Crystal & Space group & System & Method & Result & observed \\
\hline
Cs2ZnGeCl6 & Fm-3m, #225 & - & PET-OMAD-S (machine-learned potential) & compression modulus 34 GPa & - \\
zincblende zinc monoselenide & - & uniaxial strain ∥ [001]: -3% & hybrid DFT (HSE06) & calculated direct gap E$_{g}$,dir 2.356 eV & unstrained ZnSe (F-43m): band gap 2.6 eV (300 K) \\
monoclinic Al$_{4}$BAs$_{3}$Sb$_{2}$ & Cm & lattice fixed to that of Ga$_{4}$BAs$_{3}$Sb$_{2}$ & HSEsol+SOC & calculated E$_{gap}$ 1.11 eV & - \\
rhombohedral Zn$_{2}$CdMg$_{2}$Te$_{5}$ & R3m & - & hybrid DFT (HSE06) & minimum optical phonon frequency ω$_{min}$ at the Γ point (imaginary modes negative) 23.02 cm⁻¹ & - \\
tetragonal Mo$_{2}$Ta$_{3}$ & I4/mmm & - & DFT (r2SCAN) & enthalpy of formation -0.17 eV per atom & - \\
PtS & P42/mmc & +0.75% shear strain between [001] and [100] & DFT (PBEsol) & calculated direct gap E$_{g}$,dir 0.521 eV & PtS (tetragonal, B17, P42/mmc): band gap 0.64 eV (polycrystal, thermal gap, p-type) \\
MgZnMo2N4 & P-3m1 & - & DFT (PBEsol) & harmonic average of the effective mass of holes over crystal directions 0.657 m_e & - \\
monoclinic hafnium(IV) oxide & - & sheared by +2.25% between the [001] and [010] axes & CHGNet 0.3.0 (machine-learned potential) & total energy per atom referenced to zero strain 1.289 meV atom⁻¹; τ 1.592 GPa & - \\
rhombohedral CuGePS & R3m & sheared by +1.12% between the [1-100] and [11-20] axes & DFT (PBEsol) & minimum optical phonon frequency ω$_{min}$ at the Γ point (imaginary modes negative) 71.73 cm⁻¹ & - \\
trigonal AlGa$_{3}$N$_{3}$P & P3m1 & - & DFT (r2SCAN) & enthalpy of formation -0.62 eV per atom & - \\
ZrTiPt2Si2 & P-4m2 & -2.4% biaxial strain in the (100) plane, other dimensions held & DFT (r2SCAN) & minimum optical phonon frequency ω$_{min}$ at the Γ point (imaginary modes negative) 109.0 cm⁻¹; orientationally averaged electronic relative permittivity ε$_{r}$,∞ 15.44; long-wavelength index of refraction (isotropic average) 3.929 & - \\
Pb6CdSTe6 & R3m & -0.75% biaxial strain in the (0001) plane & DFT (PBEsol) & minimum optical phonon frequency ω$_{min}$ at the Γ point (imaginary modes negative) 23.99 cm⁻¹ & - \\